Calculated properties

Within PET-OMat-S (machine-learned potential), a sheet of CdZnCl4 (+2% biaxial strain in its plane) is found to have a strain energy per atom of 4.491 meV atom⁻¹ and a mean in-plane 2D stress (positive = tensile) of 0.853 N/m.
Heusler MnPd2Ge (Fm-3m, no. 225) (+1.5% biaxial strain in the (001) plane) was studied in CHGNet 0.3.0 (machine-learned potential), where its strain energy per atom equals -2.019 meV atom⁻¹ and its mean in-plane stress (negative in compression) equals -0.962 GPa.
Within PET-OMat-S (machine-learned potential), CuAu-ordered Ga2SbAs (P-4m2, no. 115) (+1.6% biaxial strain in the (100) plane, other dimensions held) is found to have a strain energy per atom of 5.131 meV atom⁻¹ and a mean in-plane stress (negative in compression) of 1.829 GPa.
hexagonal CsMgCl3 (-3.6% biaxial strain in the (0001) plane) was studied in SevenNet-l3i5 (machine-learned potential), where its strain energy per atom equals 9.256 meV atom⁻¹ and its mean in-plane stress (negative in compression) equals -1.517 GPa.
Within Stillinger-Weber (force field), tetragonal Cd7S5Se2 (I-4m2, no. 119) (+3.38% shear strain between [001] and [110]) is found to have a strain energy per atom of 3.936 meV atom⁻¹ and a stress in shear of 1.458 GPa.
Within rigid-ion Morse (force field), rutile GeO2 (P42/mnm, no. 136) (-3.6% uniaxial strain along [001], other dimensions held) is found to have a strain energy per atom of 24.00 meV atom⁻¹ and a σ_uniaxial (tensile > 0) of -23.76 GPa.
monoclinic Ga3As2Sb (Cm, no. 8) (-0.8% uniaxial strain along [001]) was studied in PET-OMat-S (machine-learned potential), where its strain energy per atom equals 0.478 meV atom⁻¹ and its σ_uniaxial (tensile > 0) equals -0.716 GPa.
wurtzite SiGe (+3.6% biaxial strain in the (0001) plane) was studied in MACE-MPA-0 (machine-learned potential), where its strain energy per atom equals 28.26 meV atom⁻¹ and its mean in-plane stress (negative in compression) equals 5.327 GPa.
monoclinic Hf2ZrSe4Te2 (C2/m, no. 12) (+2.4% biaxial strain in the (100) plane) was studied in PBE+D3(BJ), where its strain energy per atom equals 6.444 meV atom⁻¹ and its mean in-plane stress (negative in compression) equals 1.627 GPa.
Within r2SCAN+D3(BJ), rhombohedral BiSb3Se3Te3 (R3m, no. 160) (-2.25% biaxial strain in the (001) plane) is found to have a strain energy per atom of 8.644 meV atom⁻¹ and a mean in-plane stress (negative in compression) of -2.074 GPa.
HP3-SiS2 (-4.5% uniaxial strain along [100], other dimensions held) was studied in DFT-PBEsol, where its strain energy per atom equals 8.204 meV atom⁻¹ and its σ_uniaxial (tensile > 0) equals -2.828 GPa.
Within SevenNet-0 (machine-learned potential), TaNbC2 (P-6) (+3% biaxial strain in the (0001) plane) is found to have a strain energy per atom of 28.44 meV atom⁻¹ and a mean in-plane stress (negative in compression) of 12.08 GPa.
Within SevenNet-0 (machine-learned potential), monoclinic Si5GeP8 (Pm, no. 6) (+3% biaxial strain in the (010) plane, other dimensions held) is found to have a strain energy per atom of 11.74 meV atom⁻¹ and a mean in-plane stress (negative in compression) of 2.720 GPa.
CdHg5S6 (Pm) (-2.25% biaxial strain in the (001) plane) was studied in DFT-PBE, where its strain energy per atom equals 7.455 meV atom⁻¹ and its mean in-plane stress (negative in compression) equals -1.988 GPa.
Within MACE-MPA-0 (machine-learned potential), MgZnO2 (R-3m) (+2% uniaxial strain along [0001]) is found to have a strain energy per atom of 3.199 meV atom⁻¹ and a σ_uniaxial (tensile > 0) of 5.179 GPa.
Within EAM (force field), rhombohedral PtNi4 (R-3m, no. 166) (+2% biaxial strain in the (0001) plane) is found to have a strain energy per atom of 8.819 meV atom⁻¹ and a mean in-plane stress (negative in compression) of 5.727 GPa.
Within DFT (LDA), cubic LaAlO3 (Pm-3m) (+0.8% biaxial strain in the (001) plane) is found to have a strain energy per atom of 1.673 meV atom⁻¹ and a mean in-plane stress (negative in compression) of 3.297 GPa.
α-quartz SiO2 (P3221) (-0.5% biaxial strain in the (0001) plane) was studied in Tersoff (force field), where its strain energy per atom equals 0.223 meV atom⁻¹ and its mean in-plane stress (negative in compression) equals -0.520 GPa.
rhombohedral Ge3Si7 (R3m, no. 160) (+1.6% biaxial strain in the (010) plane) was studied in PET-OMAD-S (machine-learned potential), where its strain energy per atom equals 5.628 meV atom⁻¹ and its mean in-plane stress (negative in compression) equals 2.654 GPa.
Within DFT-PBE, rhombohedral Cu3Zn2 (R-3m, no. 166) (+4.5% biaxial strain in the (0001) plane) is found to have a strain energy per atom of 23.54 meV atom⁻¹ and a mean in-plane stress (negative in compression) of 6.071 GPa.
In2NP (P3m1) (+4.5% shear strain between [1-100] and [0001]) was studied in PET-MAD-S 1.6 (machine-learned potential), where its strain energy per atom equals 3.321 meV atom⁻¹ and its stress in shear equals 1.219 GPa.
Within RPBE, orthorhombic Nb3CrN4 (Imm2, no. 44) (-1.5% biaxial strain in the (010) plane, other dimensions held) (remark: doubtful: it includes the strain energy of another functional's geometry) is found to have a strain energy per atom of 39.32 meV atom⁻¹.
hexagonal Na6SbBi (P-6m2, no. 187) (+1% uniaxial strain along [1-100], other dimensions held) was studied in DFT-r2SCAN, where its strain energy per atom equals 0.393 meV atom⁻¹ and its σ_uniaxial (tensile > 0) equals 0.416 GPa.
A 2D form of WMoS4 (+1.5% biaxial strain in its plane) was studied in GFN1-xTB (tight binding), where its strain energy per atom equals 5.108 meV atom⁻¹ and its mean in-plane 2D stress (positive = tensile) equals 1.744 N/m.